α-cristobalite SiO2(101) with 4.9 F atoms per nm², ligand transfer F* + SiF2Cl2 → Cl* + SiF3Cl, which hands Cl to a top Si atom (originally bonded to 3 O and 1 F), surface unit cell of 1.63 nm²; ωB97M-V//r2SCAN+rVV10 with a CCSD(T) cluster correction (remark: r2SCAN+rVV10 missed its lab check on barriers); intrinsic barrier from the adsorbed state 2.19 eV; saddle-point energy relative to the separated reactants 1.85 eV; Ea,rev (from the adsorbed products) 2.08 eV; overall activation energy with desorption included, taken as the largest climb from any state to a later one 2.19 eV
otherwise clean Si(001)-2×1, reaction NH2* → NH* + H* (decomposition of an adsorbed fragment; the group's H moves to a surface Si atom that is two bonds from its site, and its N atom bonds to a surface Si atom that is bonded to its site) at the two atoms of one dimer (Si-NH2 and Si-H), 2.36 nm² cell; RPBE//r2SCAN+rVV10 (remark: r2SCAN+rVV10 missed its lab check on barriers; a spin crossing wasn't calculated; its electronic state is in doubt); E_act 2.04 eV; backward reaction barrier 1.18 eV